aqueous Si(SiH3)F2-H + H2O reaction (Si-H cleavage, Si cluster model), 3 additional explicit water molecules, pure water, associative mechanism
functional: B3LYP-D4/C-PCM
remark: this method missed its lab check
Gibbs energy rise at 25 °C (between the two points that set ωB97M-V's barrier): 68.6 kJ/mol

wet-etch step in which aqueous F⁻ breaks the Si-Cl bond of Si(SiH3)3-Cl (a model cluster for silicon previously etched with a halogen), extra explicit waters: 6, etchant: 1 M, mechanism: associative
functional: B3LYP-D4/C-PCM
remark: this method missed its lab check; rough, as its top isn't a saddle
Gibbs energy rise at 25 °C (between the two points that set ωB97M-V's barrier): 40.7 kJ/mol

splitting of the Si–Si linkage in SiH2(SiH3)-SiH3 (a molecular model of silicon) by the combined action of two HF in water, with 3 extra waters treated explicitly, 1 mol L⁻¹ preassembled etchant, direct pathway involving no adduct
functional: B3LYP-D4/C-PCM
remark: this method missed its lab check
Gibbs energy rise at 25 °C (between the two points that set ωB97M-V's barrier): 140.8 kJ/mol

the aqueous oxidation of the Si-Si bond of SiH-Si under the dimer of a nine-atom cage cut from Si(100) and capped with H (a cluster model of silicon) by H2O2, 3 further explicit waters, etchant at 1 mol/L, multistep oxidation
functional: B3LYP-D4/C-PCM
remark: this method missed its lab check
Gibbs energy rise at 25 °C (between the two points that set ωB97M-V's barrier): 125.0 kJ/mol

the aqueous cleavage of the Sn-N bond of Sn(OH)3-NHSn(OH)3 (a cluster model of the oxidised surface of a nitride of Sn) by H2O2 (keeping its O-O bond), 3 further explicit waters, etchant at 1 mol/L, a path on which the metal first binds the new group
functional: B3LYP-D4/C-PCM
remark: this method missed its lab check; a lower path may exist; the metal has fewer neighbors than in many solids, so may react far more easily than its film; the metal may hold too few waters; ωB97M-V's barriers on metals are below measured ones; forms with a further bridge, which can be much lower, were left out
Gibbs energy rise at 25 °C (between the two points that set ωB97M-V's barrier): 102.4 kJ/mol

F⁻-induced Ta–O bond scission in the Ta2O5 model cluster TaO(OH)2-OTaO(OH)2 in water, 3 additional explicit water molecules, 1 M etchant, pathway in which the metal first binds the incoming group
functional: B3LYP-D4/C-PCM
remark: this method missed its lab check; the metal has fewer neighbors than in many solids, so may react far more easily than its film; the metal may hold too few waters; ωB97M-V's barriers on metals are below measured ones; forms with a further bridge, which can be much lower, were left out
Gibbs energy rise at 25 °C (between the two points that set ωB97M-V's barrier): 50.6 kJ/mol

the aqueous oxidation of the Ge-H bond of Ge(SiH3)2(OH)-H (a cluster model of SiGe) by H2O2, 3 further explicit waters, etchant at 1 mol/L, one-step oxidation
functional: B3LYP-D4/C-PCM
remark: this method missed its lab check; B3LYP-D4 and ωB97M-V disagree, so the saddle may be misplaced; ωB97M-V's barriers for Ge and SiGe are far above those from measured etch rates
Gibbs energy rise at 25 °C (between the two points that set ωB97M-V's barrier): 109.2 kJ/mol

aqueous cleavage of the Ti-N bond of Ti(NH2)3-NHTi(NH2)3 (a cluster model of a nitrogen-rich nitride of Ti) by HF2⁻, 3 additional explicit water molecules, 1 M etchant, pathway in which the metal first binds the incoming group
functional: B3LYP-D4/C-PCM
remark: this method missed its lab check; the metal has fewer neighbors than in many solids, so may react far more easily than its film; the metal may hold too few waters; ωB97M-V's barriers on metals are below measured ones; forms with a further bridge, which can be much lower, were left out
Gibbs energy rise at 25 °C (between the two points that set ωB97M-V's barrier): 34.3 kJ/mol